First-principles data

[GGA-PBEsol] Y:HfO₂ in the antipolar Pbca phase, 12.5 cation% Y, with compensating V_O on 3.12% of O sites, clamped to the polar phase's (001) plane at +2% biaxial strain, in its own lowest orientation, one quasi-random Hf28Y4O62 cell (remark: not checked against measurements): ΔE vs. polar Pca21 film = -17.6 meV per formula unit
[GGA-PBEsol] Co diffusion in bulk hcp Ru (remark: the same calculation in r2SCAN missed its lab check): total activation energy for diffusion = 5.19 eV
[ωB97M-V/SMD//B3LYP-D4] the aqueous cleavage of the Zr-O bond of Zr(OH)F2-OZr(OH)3 (a cluster model of ZrO2) by HF2⁻, 3 further explicit waters, etchant at 1 mol/L, a path on which the metal first binds the new group (remark: this method missed its lab check; includes the metal's uptake of water; the metal may hold too few waters; forms with a further bridge, which can be much lower, were left out): ΔG of the reactant complex vs. separated reactants (25 °C) = -79.1 kJ mol⁻¹, first transition-state free energy with respect to infinitely separated reactants (zirconium–fluorine bond formation and hydrogen transfer, 25 °C) = -66.3 kJ mol⁻¹, relative Gibbs energy of intermediate 1 (bond intact, new group other than H2O on the metal center, 25 °C, separated reactants = 0) = -142.5 kJ mol⁻¹, Gibbs energy of the second transition state relative to the separated reactants (Zr-F forms, Zr-O breaks and H transfer, 25 °C) = -106.6 kJ/mol, ΔG(separated reactants → Int2) at 25 °C, with the bond still intact and a new ligand other than water on the metal = -169.4 kJ mol⁻¹, G_rel of the 3rd TS (Zr-O bond-breaking step, T = 25 °C, zero at isolated reactants) = -123.7 kJ mol⁻¹
[r2SCAN+rVV10] β-Si3N4(0001) with 6.0 OH and 6.0 NH per nm², after adsorbing 5.3 HCl per nm², 1.50 nm² cell (remark: a rebuilt layer, which a real surface needn't reach; from a provisional projection; the starting surface has a lower form): pre-modification mean ICOHP of the back bonds to Si that survive, at surface N that becomes bonded to 1 added H = -8.28 eV, average N-Si back-bond ICOHP after surface modification (unbroken bonds, surface N with 1 added H) = -7.06 eV
[r2SCAN ΔSCF on r2SCAN+rVV10 geometries] bare monoclinic-phase HfO₂ (001) substrate, C atom (bonded to H and 2 C) of intact adsorbed hexafluoroacetylacetone (enol), coverage 0.95 per nm² (remark: not checked against measurements; the surface is metastable, as it has a lower form; at best metastable, as a reacted form is lower; a bond of the surface opens): chemical shift ΔEb of the C 1s binding energy relative to the C site bonded to H and 2 C in gas-phase hfacH = -1.39 eV, initial-state part of the C 1s shift (relative to C bonded to H and 2 C in gaseous Hhfac) = -0.01 eV, final-state (screening) part of the C 1s shift (relative to C bonded to H and 2 C in gaseous Hhfac) = -1.38 eV
[HSE06 (partly with r2SCAN force constants) + T-matrix and Boltzmann transport] alpha-Ga₂O₃ (space group R3̄c, #167), W_Ga, charge +3, no free-carrier scattering, 1e20 defects/cm³, 300 K, relaxation-time approximation (remark: the same calculation in r2SCAN missed its lab check on dopants that give free carriers; the defect's scattering is probably a little low): phonon frequency at 50% cumulative lattice thermal conductivity = 2.3 THz, phonon MFP at 50% thermal conductivity accumulation = 49 nm
[r²SCAN] Al₂Au (space group Fm3̄m, #225), Cr_Al, rich limits set by the pure elements or spontaneous vacancies, ignoring other compounds (remark: not checked against measurements): solution energy of Cr under Au-rich conditions, relative to bulk Cr = 0.58 eV, solution energy of Cr under Al-rich conditions, relative to bulk Cr = 1.31 eV
[HSE06 on r2SCAN geometries] a-InGaZnO₄ (low density, 4.75 g/cc), O atom (neighbours Ga at 1.84 Å (which has 4 O), In at 2.17 Å (6 O), In at 2.19 Å (3 O); 2.91 Å from the defect) at an O vacancy holding one H (charge 0; as H on metal; the missing O was bonded to 2 In and 1 Zn; nearest metals In at 2.1 Å, Zn at 2.2 Å, In at 2.4 Å, Ga at 3.1 Å and Ga at 3.8 Å) (remark: a learned potential made the glass; it may ionize in a larger cell; this form is never the stable one in HSE06): s-orbital spin population in the atom's PAW sphere = 0.014 electrons, p spin population ρp inside the atom's PAW sphere = 0.039 electrons
[optB88-vdW//rev-vdW-DF2] MoP(PF₃)₃* → MoP(PF₃)₂* + PF₃* on the Mo/N-terminated β-Mo₂N(001) surface (remark: the same calculation in rev-vdW-DF2 missed its lab check; the program warned about an electronic state; only an estimate, as no saddle converged; the top lies below the separated reactants or products): ETS − EIS, with the adsorbed reactant as initial state = 0.24 eV
[GGA-PBEsol] hydroxylated α-Al2O3(0001), with 15.3 bridging OH per nm², band of the C-H stretch of CH bonded to two C (5 modes per cell) at the reacting site after the step O-H* + SiPh(OMe)3 → O-SiPh(OMe)2* + MeOH, 1.4 nm² cell (remark: not checked against measurements; the product may have lower forms): integrated IR absorption intensity per cell, polarised along the surface normal = 3.5 km/mol
[G0W0@ωB97X-D3(BJ)//ωB97X-D3(BJ)] gaseous Si(NMe2)4, name: tetrakis(dimethylamino)silane: ionization energy of occupied level 1, counted from the highest, degenerate levels grouped = 8.0 eV, ionization energy of occupied level 2, counted from the highest, degenerate levels grouped = 8.4 eV, ionization energy of occupied level 3, counted from the highest, degenerate levels grouped = 8.7 eV, ionization energy of occupied level 4, counted from the highest, degenerate levels grouped = 12.1 eV, ionization energy of occupied level 5, counted from the highest, degenerate levels grouped = 12.8 eV, ionization energy of occupied level 6, counted from the highest, degenerate levels grouped = 13.6 eV
[harmonic transition-state theory on rev-vdW-DF2] Si₃H₈* → SiH₃SiHSiH₃* + H* step on a CoSi(100) slab with Co/Si termination and 3.2 Me-amd per nm² already adsorbed, 1.56 nm² cell, Me-amd: N,N'-dimethylacetamidinate (remark: this method missed its lab check on clean surfaces' barriers; the layer rearranges into a lower form than its reference; the layer has a lower arrangement that the search missed; the barrier may be far too high, as the path may not begin at the reactant's lowest pose): log10 kb (s⁻¹ per site, unit coverages) at 300 °C = 6.3